First-principles data

PBEsol run on wurtzite GaP [P63mc], -0.5% uniaxial strain along [11-20] finished: avg. transverse strain ε_T = 0.107 %
PBE run on CaCu5-type SrCu5 [P6/mmm], +4.5% biaxial strain in the (0001) plane finished: calculated bandgap = 0.00 eV
PBEsol run on WReS₂Se₂ [Pm] finished: average DOS within approximately ±0.4 eV of the Fermi level = 0.393 states/eV per atom
PET-OMAD-S (machine-learned potential) run on TiNbRu4Al2 [P4/mmm], +2% biaxial strain in the (001) plane, other dimensions held finished: strain energy E_s = 17.03 meV atom⁻¹, mean biaxial stress (tension positive) = 9.325 GPa